Calculated properties

PBE gives EuZnSe2 [R-3m, #166] a theoretical density of 6.443 g/cm^3, a ⟨dNN⟩ of 2.834 Å, a unit-cell parameter a of 4.108 Å, a unit-cell edge length c of 19.85 Å and a Se-site bond length averaged over the 6 nearest neighbours of 2.898 Å. PBEsol gives ZnAl2O4 spinel [Fd-3m, #227] a computed direct gap Eg,dir of 3.983 eV. PET-OMat-S (machine-learned potential) gives FeNiO3 [R-3, #148] (+2% (10-10) biaxial strain) a V/N of 10 Å³ per atom. PBE0 gives ScAl3O6 [R3, #146] (keeping the ScGa3O6 lattice) a computed E_gap of 6.9 eV. PBEsol predicts that NbFeSb half-Heusler has a Voigt–Reuss–Hill shear modulus of 87.18 GPa, a modulus of elasticity (Hill average) of 225.9 GPa, an elastic constant C11 of 341.5 GPa, an elastic constant C12 of 105.2 GPa and an elastic constant C44 of 71.01 GPa. rev-vdW-DF2 predicts that NiAg [P4/mmm, #123] (remark: doubtful: it includes the strain energy of another functional's geometry) has a ΔHf of 0.3 eV per atom. PBEsol gives HfSn3O8 [P2/m, #10] a harmonic mean of the directional hole effective masses of 1.514 mₑ. PBEsol predicts that ZnIn2O4 [Pnma, #62] (under 6 GPa) has a unit-cell parameter a of 10.41 Å, a lattice constant b of 3.232 Å, a unit-cell edge length c of 10.18 Å, a theoretical density of 6.962 g/cm^3, a ⟨dNN⟩ of 1.986 Å and a distance from oxygen to the closest atom in its first coordination shell of 1.861 Å. r²SCAN predicts that Rh [Fm-3m] has an elastic constant C44 of 193.8 GPa, a Poisson's ratio (Voigt–Reuss–Hill average) of 0.260, a polycrystalline P-wave velocity of 6.325 km/s, a transverse acoustic velocity vT in polycrystalline form of 3.604 km/s and a ΘD (elastic) of 497.6 K. Experiment gives it a C44 of 184 GPa (fcc, 300 K), a Poisson's ratio of 0.26 (fcc, 298 K, annealed), a longitudinal speed of sound of 6190 m/s, a transverse speed of sound of 3465 m/s (polycrystal, 293 K) and a Debye temperature of 480 K (low-temperature value). MACE-MPA-0 (machine-learned potential) gives Li4CSe6O [P31m, #157] (remark: doubtful: it relaxed to a cell whose proportions differ from the given one's by over 8%) a lowest q = 0 optical phonon frequency ν_opt (minus sign if imaginary) of -143.5 cm⁻¹. PBEsol predicts that Rb4GeS4 [P-43m, #215] (-1.5% (001) biaxial strain) has a computed direct gap Eg,dir of 2.281 eV. PBEsol gives CsLuTi2O6 [Amm2, #38] (under 3 GPa) a conduction-band effective mass of 1.67 mₑ. PBEsol predicts that CuZn3O4 [Cm] has a theoretical density of 5.726 g/cm^3, a ⟨dNN⟩ of 1.956 Å, a unit-cell parameter a of 11.86 Å, a lattice constant b of 3.210 Å, a unit-cell edge length c of 5.590 Å and a conventional unit cell angle β of 118.1 °. PBE gives a 2D sheet of MoReS4 (isotropic in-plane strain of -0.8%) a WF of 4.5 eV. PBE gives Pt3Zn3Sn2 [Pmm2] an electronic DOS in a window of about ±0.2 eV centered on the Fermi energy of 0.337 states/eV per atom. r²SCAN predicts that Mg2MnOsO6 [P21/c, #14] has a total magnetic moment per atom of 0.0 μB/atom.